Computed values

Crystal & Symmetry & System & experimental value & Method & Remark & Result \\
\hline
Zr2NbCN2 & P-3m1 & (10-10) surface, 11.1 Å film & - & HSE & doubtful: it includes the strain energy of another functional's geometry & surface energy 2.45 J/m2 \\
Mn3Al9Si & P63/mmc, no. 194 & - & - & r²SCAN+rVV10 & - & formation energy -0.26 eV/atom \\
LiMnF4 & P21/c, no. 14 & (010) surface plane, 11.6 Å thick layer & - & LDA+U & doubtful: it includes the strain energy of another functional's geometry & surface energy 0.74 J/m2 \\
Hf3Ir2CuAl3 & P-62m, no. 189 & (10-10) surface plane, 6.2 Å thick layer & - & LDA & - & computed band gap 0.00 eV \\
Zr3Mo3N4 & R32 & Ta substituting for Zr, 1 in 12 & - & r²SCAN & - & density of states within about 0.4 eV of the Fermi level 0.493 states/eV per atom \\
sphalerite-type cadmium(II) selenide & - & - & a = 6.04 Å (zincblende, 298 K) & r²SCAN & - & lattice constant a 6.133 Å \\
MnPdO4 & - & F substituting for O (next to 2 Mn and 1 Pd) in a sheet, 1 in 24 & - & HSE & not the ground state & ionization energy 8.32 eV \\
CsRbTe & P4/nmm, no. 129 & - & - & r²SCAN & - & lattice constant a 6.186 Å; lattice constant c 8.766 Å \\
Zr2TiRuN4 & P21/m, no. 11 & (010) surface plane, 6.4 Å thick layer & - & GGA-PBEsol & - & density of states within about 0.2 eV of the Fermi level 0.356 states/eV per atom \\
Ni2CuAl2 & R3m, no. 160 & (11-20) surface plane, 9.3 Å thick layer & - & GGA-PBEsol & - & density of states within about 0.2 eV of the Fermi level 0.596 states/eV per atom \\
CaCu2O3 & Pmmn, no. 59 & Ni-for-Ca substitution (Ni(Ca)), 1/8 substitution & - & HSE & doubtful & net spin moment of the cell 10 μB \\
Ag2GaBS4 & C2 & - & - & PET-OMAD-S (machine-learned potential) & - & volume 18.3 Å³/atom \\
Y8IrZn2 & P-1 & neutral Y-on-Zn antisite, 33-atom cell, from the pure elements & - & r²SCAN & - & formation energy 1.91 eV \\
Ba2SrAg & Pnma, no. 62 & (100) surface plane, 8.5 Å thick layer & - & HSEsol & - & density of states within about 0.2 eV of the Fermi level 1.021 states/eV per atom \\
Zr3PbO8 & I-42m, no. 121 & neutral vacancy on the Zr sublattice (V(Zr)) (8-fold site), 24-atom supercell, referenced to the pure elements & - & r²SCAN+rVV10 & - & formation energy 17.44 eV \\
Ir2AuSi2 & I4/mmm & (101) surface, 6.9 Å film & - & r²SCAN & - & surface energy 2.06 J/m2 \\